GaMe3 adsorbed on 4H-SiC(0001), with one OH on each top Si atom, coverage 1.02 per nm², intact by ωB97M-V//r2SCAN+rVV10 (remark: not checked against measurements; an idealized termination) → electronic adsorption energy ΔE_ads, exothermic negative -0.61 eV
MeCHO adsorbed on amorphous HfO2 with 6.7 OH per nm², coverage 0.84 per nm², intact by rev-vdW-DF2//r2SCAN+rVV10 (remark: not checked against measurements; one small patch, and a learned potential made the glass; a bond of the surface opens) → electronic adsorption energy ΔE_ads, exothermic negative -1.05 eV
SiH3I adsorbed on Si-terminated IrSi(011) (axes b < a < c) by optB88-vdW//rev-vdW-DF2 (remark: the same calculation in rev-vdW-DF2 missed its lab check; some starts fell apart, so it may be short-lived) → adsorbate binding energy (negative = attractive) -0.59 eV, formation energy (gas-phase references: SiH₄, HI, H₂) -1.26 eV
1-methoxy-2-methyl-2-propanol adsorbed on bare Cu(111), coverage 1.14 per nm², intact by r2SCAN+rVV10 (remark: this method missed its lab check) → electronic adsorption energy ΔE_ads, exothermic negative -0.92 eV
MoOI adsorbed on the Mo(110) surface precovered with 6.2 × 10^14 O atoms/cm², 1.12 nm² cell by optB88-vdW//rev-vdW-DF2 (remark: the same calculation in rev-vdW-DF2 missed its lab check on clean surfaces; the layer rearranges into a higher form than its reference, and a lower one may exist) → adsorbate binding energy (negative = attractive) -5.35 eV, change in adsorbate binding energy from the clean surface (positive = weakened, negative = strengthened) 1.08 eV
benzene adsorbed on bare CoSi2(111), ending in a Si-Co-Si trilayer, coverage 0.91 per nm², intact by rev-vdW-DF2 (remark: not checked against measurements) → electronic adsorption energy ΔE_ads, exothermic negative -0.37 eV
HCl/Co(0001), clean surface, coverage 1.19 per nm², intact by r2SCAN+rVV10 (remark: this method missed its lab check; at best metastable, as a reacted form is lower in r2SCAN+rVV10) → electronic adsorption energy ΔE_ads, exothermic negative -0.29 eV
CHCF adsorbed on Ir(111) by optB88-vdW//rev-vdW-DF2 (remark: the same calculation in rev-vdW-DF2 missed its lab check) → adsorbate binding energy (negative = attractive) -3.59 eV, formation energy (gas-phase references: CH₄, HF, H₂) 2.26 eV
HBr adsorption on AlN(0001) covered by NH₂ on 0.75 and NH₃ on 0.25 of the top Al atoms, coverage 1.00 per nm², intact by ωB97M-V//r2SCAN+rVV10 (remark: not checked against measurements; the slab has an unscreened polarization field; at best metastable, as a reacted form is lower in r2SCAN+rVV10) → electronic adsorption energy ΔE_ads, exothermic negative -0.21 eV
EtNH2 adsorbed on hydroxylated anatase TiO2(001), with 4.7 terminal OH per nm², coverage 0.78 per nm², intact by HSE06-D3//r2SCAN+rVV10 (remark: not checked against measurements; the real surface's reconstruction is left out; at best metastable, as a reacted form is lower in r2SCAN+rVV10) → electronic adsorption energy ΔE_ads, exothermic negative -1.14 eV
tBuCOOH adsorbed on diamond(100)-(2×1), with one H on each dimer atom, coverage 0.99 per nm², intact by r2SCAN+rVV10 (remark: not checked against measurements) → electronic adsorption energy ΔE_ads, exothermic negative -0.44 eV
CH2CNH adsorbed on Hf/N-terminated HfN(100) by RPBE//rev-vdW-DF2 (remark: the same calculation in rev-vdW-DF2 missed its lab check) → adsorbate binding energy (negative = attractive) -1.78 eV, formation energy (gas-phase references: CH₄, NH₃, H₂) 2.64 eV
SiH₃(NiPr₂)/Ta(110), clean surface, coverage 0.81 per nm², intact by vdW-DF2 (remark: the same calculation in r2SCAN+rVV10 missed its lab check; at best metastable, as a reacted form is lower in r2SCAN+rVV10) → electronic adsorption energy ΔE_ads, exothermic negative -1.14 eV
Ir(CH₂CHCH₂)₃ on the mixed aluminum/iridium-terminated IrAl (110) surface by r2SCAN+rVV10//rev-vdW-DF2 (remark: the same calculation in rev-vdW-DF2 missed its lab check) → adsorbate binding energy (negative = attractive) -0.98 eV, formation energy referenced to solid Ir and gas-phase CH₄ and H₂ 10.85 eV
AlH(N(CH₃)₂)2 on a RhAl(110) surface with Al and Rh atoms in its terminating layer by r2SCAN+rVV10//rev-vdW-DF2 (remark: the same calculation in rev-vdW-DF2 missed its lab check) → adsorbate binding energy (negative = attractive) -3.70 eV, formation energy (reference phases: Al(s), CH₄(g), NH₃(g), H₂(g)) 0.53 eV
AlH2(CH3) adsorbed on Al-terminated Al3Ta(110) by RPBE//rev-vdW-DF2 (remark: the same calculation in rev-vdW-DF2 missed its lab check) → adsorbate binding energy (negative = attractive) -1.70 eV, formation energy referenced to solid Al and gas-phase CH₄ and H₂ -0.16 eV